DFT results

We ran DD-r2SCANH on MgAl$_{2}$SiN$_{4}$ (I$\bar{4}$2m) and found that its computed band gap is 5.51 eV.
When Ga$_{4}$As$_{3}$P (P$\bar{4}$3m) is calculated with DFT-r2SCAN, the bulk modulus is 76 GPa.